Simulation summary

formula  symmetry  system  theory  remark  result
tetragonal Ir2Co3 (110)  I4/mmm, no. 139  5.6 Å slab  r²SCAN  -  DOS near E_F (about ±0.2 eV) 1.112 states/eV per atom; near-E_F spin polarization -25.96 %; maximum spin magnetic moment on a single atom 2.104 μ_B
tetragonal Ba4Ga (101)  I4/m, no. 87  11.6 Å slab  SCAN+rVV10  -  DOS near E_F (about ±0.2 eV) 1.166 states/eV per atom
cubic Mn2ZnGa  Fm-3m, no. 225  -  LDA  -  DOS near E_F (about ±0.2 eV) 1.058 states/eV per atom; average Fermi velocity 2.390 10⁵ m/s; near-E_F spin polarization -29.27 %; maximum spin magnetic moment on a single atom 2.575 μ_B
vanadium  -  (111) film, thickness ≈ 8 Å, Ta substituted for the outermost V  r²SCAN  -  DOS near E_F (about ±0.2 eV) 1.492 states/eV per atom
trigonal Ba2MgSn6 (10-10)  P-3m1, no. 164  18.0 Å slab  MVS  doubtful  DOS near E_F (about ±0.2 eV) 0.252 states/eV per atom
Ti5Ru6As  -  (001) film, ca. 13 Å thick, in the ordered crystal's own setting, outermost Ti sites occupied by Hf  HSE12s  -  DOS near E_F (about ±0.2 eV) 0.406 states/eV per atom
Ca2LaAg2Ge2  -  (11-20) film, about 11 Å thick (on the ordered crystal's own axes)  GGA-PBEsol  -  DOS near E_F (about ±0.2 eV) 0.498 states/eV per atom
VB3  R-3m  (11-20) surface, 4.4 Å film  HSEsol  -  DOS near E_F (about ±0.2 eV) 0.213 states/eV per atom
YbAu3  Pmmn  (100) surface, 7.4 Å film  HSE  doubtful  DOS near E_F (about ±0.2 eV) 0.307 states/eV per atom
monoclinic Pt7Ag5 (001)  C2/m, no. 12  13.7 Å slab  GGA-PBEsol  -  DOS near E_F (about ±0.2 eV) 0.628 states/eV per atom
hexagonal Hf3RhPd2Al3  P-62m, no. 189  -  HSEsol  -  DOS near E_F (about ±0.2 eV) 0.420 states/eV per atom
Pd3Ni3Ge2Si  P-62m  -  GGA-PBEsol  -  DOS near E_F (about ±0.2 eV) 0.277 states/eV per atom; polycrystalline shear modulus in the Voigt-Reuss-Hill approximation 61.71 GPa; Young's modulus (Voigt–Reuss–Hill average) 167.5 GPa; elastic stiffness c11 267.8 GPa; elastic stiffness c12 143.3 GPa; elastic stiffness c13 178.2 GPa
rhombohedral vanadium aluminum carbide (11-20)  R3m, no. 160  8.6 Å slab  GGA-PBEsol  -  DOS near E_F (about ±0.2 eV) 0.781 states/eV per atom
AgCu3  Imma  (001) surface, 22.1 Å film  HSE12s  doubtful  DOS near E_F (about ±0.2 eV) 0.206 states/eV per atom
BaMgPdAl  R3m  (11-20) surface, 6.7 Å film  r²SCAN  -  DOS near E_F (about ±0.2 eV) 0.831 states/eV per atom
monoclinic LaRuSi2 (010)  P21/m, no. 11  6.1 Å slab  GGA-PBEsol  -  DOS near E_F (about ±0.2 eV) 0.636 states/eV per atom
rhombohedral KRhF6 (11-20)  R-3m, no. 166  3.8 Å slab  TASK  -  DOS near E_F (about ±0.2 eV) 0.806 states/eV per atom; near-E_F spin polarization -100 %; maximum spin magnetic moment on a single atom 1.289 μ_B
trigonal Rh7Ni2 (0001)  P-31m, no. 162  12.8 Å slab  HSE  -  DOS near E_F (about ±0.2 eV) 0.394 states/eV per atom; near-E_F spin polarization -11.08 %; maximum spin magnetic moment on a single atom 1.403 μ_B
Ti6C5  -  (110) film, thickness ≈ 9 Å, Hf substituted for the outermost Ti  HISS  -  DOS near E_F (about ±0.2 eV) 0.342 states/eV per atom
orthorhombic TiMo (010)  Pmmn, no. 59  11.0 Å slab  r²SCAN  -  DOS near E_F (about ±0.2 eV) 1.160 states/eV per atom
tetragonal Ti3MnPd4  P4/mmm, no. 123  -  HISS  -  DOS near E_F (about ±0.2 eV) 0.417 states/eV per atom
BaRuP  P4/nmm  (100) surface, 6.0 Å film  vdW-DF2  -  DOS near E_F (about ±0.2 eV) 0.919 states/eV per atom
monoclinic TaMo10 (110)  C2/m, no. 12  4.1 Å slab  HSE  -  DOS near E_F (about ±0.2 eV) 0.565 states/eV per atom
TaRuCoZn  F-43m  (110) surface, 4.2 Å film  HSE  doubtful  DOS near E_F (about ±0.2 eV) 0.531 states/eV per atom